DFT results

A C atom (in a molecule with no bond to the surface; bonded to 2 C and N) of intact adsorbed aniline on SiO2(101) (α-cristobalite, single SiOH: 4.9 nm⁻²) (coverage 0.61 per nm²) was studied in r2SCAN on r2SCAN+rVV10 geometries, where its ground-state q_Bader(C) equals 0.27 e, its Bader charge on C in the core-hole state, including the charge of the hole equals -0.85 e and its core-hole-induced increase in the adsorbate's Bader electron count (overestimates CT) equals 0.07.
A C atom (bonded to 3 H and N; one of 2 alike) of intact adsorbed 1,3-dimethylimidazol-2-ylidene on bare Ru(0001) (coverage 0.99 per nm²) was studied in r2SCAN on r2SCAN+rVV10 geometries, where its ground-state q_Bader(C) equals 0.32 e, its Bader charge on C in the core-hole state, including the charge of the hole equals -0.79 e and its core-hole-induced increase in the adsorbate's Bader electron count (overestimates CT) equals 0.65.
Within r2SCAN on r2SCAN+rVV10 geometries, a C atom (in C8H13Pt; bonded to 3 H and Pt) of the adsorbed product of the step Pt(MeCp)Me3 → Pt(MeCp)Me2* + Me* on Mo(110) (clean surface) (coverage 0.89 per nm²) (remark: the product may have lower forms; a charge-transfer final state, so the main line may lie higher) is found to have a Bader charge on C in the core-hole state, including the charge of the hole of -1.09 e and a core-hole-induced increase in the adsorbate's Bader electron count (overestimates CT) of 0.87.
Within r2SCAN on r2SCAN+rVV10 geometries, a C atom (bonded to 3 H and Si; one of 3 alike) of intact adsorbed SiMe3Cl on F/a-Al2O3 at 7.2 F atoms nm⁻² (coverage 0.90 per nm²) (remark: one small patch, and a learned potential made the glass; the surface is metastable, as it has a lower form) is found to have a ground-state q_Bader(C) of -0.84 e, a Bader charge on C in the core-hole state, including the charge of the hole of -1.43 e, a core-hole-induced increase in the adsorbate's Bader electron count (overestimates CT) of 0.06 and a spread of the C 1s initial-state shifts across like atoms (highest minus lowest) of 0.33 eV.
Within r2SCAN on r2SCAN+rVV10 geometries, a C atom (bonded to 3 H and Si; C-Si 1.86 Å; one of 5 alike) of intact adsorbed SiMe3(NHSiMe3) on Ir(111), with a quarter layer of O in fcc hollows (2×2) (coverage 0.98 per nm²) is found to have a ground-state q_Bader(C) of -0.76 e, a Bader charge on C in the core-hole state, including the charge of the hole of -1.40 e, a core-hole-induced increase in the adsorbate's Bader electron count (overestimates CT) of 0.29 and a spread of the C 1s initial-state shifts across like atoms (highest minus lowest) of 0.38 eV.
Within r2SCAN on r2SCAN+rVV10 geometries, a C atom (in C2H6Ga; bonded to 3 H and Ga; one of 2 alike) of reacted GaMe3 (split into C2H6Ga (on As) and CH3 (on Ga)) on bare, unpassivated (110) GaAs (coverage 0.74 per nm²) (remark: other products may be lower) is found to have a ground-state q_Bader(C) of -0.42 e, a Bader charge on C in the core-hole state, including the charge of the hole of -1.24 e and a core-hole-induced increase in the adsorbate's Bader electron count (overestimates CT) of 0.28.
A C atom (in C6H18N3Si; bonded to 3 H and N; one of 6 alike) of reacted SiH(NMe2)3 (split into C6H18N3Si (on Ru) and H (on Ru)) on bare, unpassivated (110) RuAl (coverage 1.00 per nm²) was studied in r2SCAN on r2SCAN+rVV10 geometries (remark: other products may be lower; the hole is probably overscreened in this small cell; a charge-transfer final state, so the main line may lie higher), where its Bader charge on C in the core-hole state, including the charge of the hole equals -0.74 e and its core-hole-induced increase in the adsorbate's Bader electron count (overestimates CT) equals 0.63.
Within r2SCAN on r2SCAN+rVV10 geometries, a C atom (in C6H16HfN2; bonded to 2 H, N and C; one of 2 alike) of the adsorbed product of the step O-H* + O-Hf(NEtMe)3* → (O)2Hf(NEtMe)2* + HNEtMe (earlier: Hf(NEtMe)4 binds at O-H and loses NEtMe as HNEtMe) on (0001)-oriented hexagonal La2O3 with a hydroxylated surface carrying 10.0 OH sites per nm² (coverage 0.83 per nm²) (remark: one of several forms of this termination; the surface is metastable, as it has a lower form; the product may have lower forms; a little less sure, as it converged slowly) is found to have a Bader charge on C in the core-hole state, including the charge of the hole of -0.73 e and a core-hole-induced increase in the adsorbate's Bader electron count (overestimates CT) of 0.14.
Within r2SCAN on r2SCAN+rVV10 geometries, a C atom (bonded to H and 2 N; one of 3 alike) of gaseous tris(N,N'-diisopropylformamidinato)indium (In(iPr-fmd)3) (isolated molecule) is found to have a ground-state q_Bader(C) of 1.24 e and a Bader charge on C in the core-hole state, including the charge of the hole of -0.18 e.
A C atom (bonded to H and 2 C, and to Cu of the surface) of intact adsorbed hexafluoroacetylacetone (enol) on Cu(111) (clean surface) (coverage 1.14 per nm²) was studied in r2SCAN on r2SCAN+rVV10 geometries, where its ground-state q_Bader(C) equals -0.09 e, its Bader charge on C in the core-hole state, including the charge of the hole equals -1.23 e and its core-hole-induced increase in the adsorbate's Bader electron count (overestimates CT) equals 0.72.
A C atom (in CH3; bonded to 3 H, and to In of the surface) of reacted AlMe3 (split into C2H6Al (on O and Zn) and CH3 (on In)) on clean a-InGaZnO4 slab (coverage 0.86 per nm²) was studied in r2SCAN on r2SCAN+rVV10 geometries (remark: one small patch, and a learned potential made the glass; other products may be lower), where its ground-state q_Bader(C) equals -0.39 e, its Bader charge on C in the core-hole state, including the charge of the hole equals -1.21 e and its core-hole-induced increase in the adsorbate's Bader electron count (overestimates CT) equals 0.44.
Within r2SCAN on r2SCAN+rVV10 geometries, a C atom (in C5H5Mg; bonded to H, 2 C and Mg; one of 5 alike) of reacted MgCp2 (split into C5H5Mg (on Ni) and C5H5 (on Ni and Si)) on bare, unpassivated NiSi(010) (space group No. 62, Pnma setting, b shortest) (coverage 0.89 per nm²) (remark: the thin slab distorts; the surface is metastable, as it has a lower form; other products may be lower) is found to have a ground-state q_Bader(C) of -0.21 e and a spread of the C 1s initial-state shifts across like atoms (highest minus lowest) of 0.06 eV.